{"compound": "non-crystalline GeS₂", "system": "one CO molecule, solute at rest in its lowest-energy site in one amorphous cell, centred 3.73 Å from the nearest atom of the solute-free host, minimum solute–host separation r(O–S) = 3.42 Å", "method": "r2SCAN+rVV10", "remark": "a learned potential made the glass", "net Bader charge on the molecule [e]": -0.02, "molecular bond length [Å]": 1.136, "largest single-atom displacement of the glass network [Å]": 0.04, "E_strain (glass) [eV]": 0.00}
{"compound": "non-crystalline MgAl₂O₄", "system": "one H2 molecule, solute at rest in its lowest-energy site in one amorphous cell, centred 2.34 Å from the nearest atom of the solute-free host, minimum solute–host separation r(H–O) = 2.23 Å", "method": "r2SCAN+rVV10", "remark": "a learned potential made the glass", "net Bader charge on the molecule [e]": -0.02, "molecular bond length [Å]": 0.753, "largest single-atom displacement of the glass network [Å]": 0.06, "E_strain (glass) [eV]": 0.03}
{"compound": "non-crystalline TiSi₂O₆", "system": "one Cl2 molecule, at one cell's bottleneck, in a ring of 1 Ti, 5 Si and 6 O atoms, centred 1.86 Å from the nearest atom of the undisturbed glass, closest contact Cl to O 2.69 Å, at the transition state", "method": "r2SCAN+rVV10", "remark": "a learned potential made the glass; for the intact gas, which may also react with the glass", "net Bader charge on the molecule [e]": 0.01, "molecular bond length [Å]": 1.985, "largest single-atom displacement of the glass network [Å]": 1.03, "E_strain (glass) [eV]": 1.18}
{"compound": "non-crystalline Ga₂O₃", "system": "one N2 molecule, at one cell's bottleneck, in a ring of 6 Ga and 6 O atoms, centred 1.78 Å from the nearest atom of the undisturbed glass, closest contact N to O 2.30 Å, at the transition state", "method": "r2SCAN+rVV10", "remark": "a learned potential made the glass; bonds of the glass change; for the intact gas, which may also react with the glass; one of the path's saddles is unconfirmed, so the barrier may be too low; a lower path may be missing", "net Bader charge on the molecule [e]": -0.16, "molecular bond length [Å]": 1.119, "largest single-atom displacement of the glass network [Å]": 1.25, "E_strain (glass) [eV]": 2.17, "residual strain energy after gas removal [eV]": 0.84}
{"compound": "amorphous MgSiO3", "system": "one triplet O2 molecule, at one cell's lowest site, centred 2.25 Å from the nearest atom of the undisturbed glass, closest contact O to Mg 2.48 Å, at rest", "method": "r2SCAN+rVV10", "remark": "a learned potential made the glass; the search can miss sites where the gas takes an electron or reacts", "net Bader charge on the molecule [e]": -0.10, "spin moment on the molecule normalized to the free-molecule value": 0.96, "molecular bond length [Å]": 1.225, "largest single-atom displacement of the glass network [Å]": 0.29, "E_strain (glass) [eV]": 0.25}
{"compound": "non-crystalline Sc₂O₃", "system": "one H2 molecule, solute at rest in its lowest-energy site in one amorphous cell, centred 2.07 Å from the nearest atom of the solute-free host, minimum solute–host separation r(H–O) = 1.84 Å", "method": "r2SCAN+rVV10", "remark": "a learned potential made the glass; for the intact gas, which may also react with the glass", "net Bader charge on the molecule [e]": -0.03, "molecular bond length [Å]": 0.763, "largest single-atom displacement of the glass network [Å]": 0.17, "E_strain (glass) [eV]": 0.07}
{"compound": "SiBCN (amorphous, 8 at% H, model formula Si₂₈B₂₄N₅₄C₈H₁₀)", "system": "one NO molecule, solute at rest in its lowest-energy site in one amorphous cell, centred 2.7 Å from the nearest atom of the solute-free host, minimum solute–host separation r(O–H) = 2.48 Å", "method": "r2SCAN+rVV10", "remark": "the glass is a bond-switching model; the search can miss sites where the gas takes an electron or reacts; for the intact gas, which may also react with the glass", "net Bader charge on the molecule [e]": -0.12, "spin moment on the molecule normalized to the free-molecule value": 0.96, "molecular bond length [Å]": 1.173, "largest single-atom displacement of the glass network [Å]": 0.05, "E_strain (glass) [eV]": 0.01}
{"compound": "non-crystalline As₂Se₃", "system": "one NH3 molecule, saddle point at a single cell's diffusion bottleneck, whose center is 2.27 Å from the closest atom of the guest-free glass, closest contact d(H–Se) = 2.64 Å", "method": "r2SCAN+rVV10", "remark": "a learned potential made the glass; a lower path may be missing", "net Bader charge on the molecule [e]": -0.03, "bond length (maximum over the molecule's bonds) [Å]": 1.021, "largest single-atom displacement of the glass network [Å]": 1.11, "E_strain (glass) [eV]": 0.48}
{"compound": "Si-rich hydrogenated amorphous silicon nitride (a-SiN:H, 13 at.% H, Si₅₂N₅₆H₁₆ supercell)", "system": "one NH3 molecule, at the transition state in the bottleneck of one cell, centered 1.57 Å from the nearest atom of the unperturbed glass, shortest contact H···H 1.31 Å", "method": "r2SCAN+rVV10", "remark": "the glass is a bond-switching model; bonds of the glass change; for the intact gas, which may also react with the glass; the gas only turns or shifts at the saddle; a lower path may be missing", "net Bader charge on the molecule [e]": -0.09, "bond length (maximum over the molecule's bonds) [Å]": 1.041, "largest single-atom displacement of the glass network [Å]": 2.05, "E_strain (glass) [eV]": 4.59}
{"compound": "amorphous GeSe2", "system": "one NH3 molecule, at one cell's bottleneck, in a ring of 10 Ge and 10 Se atoms, centred 2.37 Å from the nearest atom of the undisturbed glass, closest contact N to Se 2.65 Å, at the transition state", "method": "r2SCAN+rVV10", "remark": "a learned potential made the glass; the top is approximate, as no saddle converged", "net Bader charge on the molecule [e]": 0.05, "bond length (maximum over the molecule's bonds) [Å]": 1.020, "largest single-atom displacement of the glass network [Å]": 0.56, "E_strain (glass) [eV]": 0.26}